crystal; symmetry; case; method; result
CuAl0.233Sc0.767O2; R-3m; random alloy; HSE06; calculated band gap 3.54 eV
BaTe2 (barium ditelluride); No. 62; (001) surface, Ba termination above Te, from the bulk band edges; r²SCAN+rVV10; valence band maximum below the vacuum level 4.02 eV
Sc5SeS5; No. 12; (001) surface, half a plane of S termination above Sc, S and Sc; r2SCAN; direction-averaged surface stress (tensile positive) 0.3 N/m
AgInTeS; Cc; S vacancy, in the growth that favours it most; r²SCAN+rVV10 with HSE06 band edges; "formation energy (charge +2, Fermi level at VBM) 1.26 eV; formation energy (charge 0, Fermi level at VBM) 1.24 eV; formation energy (charge -1, Fermi level at VBM) 2.28 eV; formation energy (charge -2, Fermi level at VBM) 3.65 eV"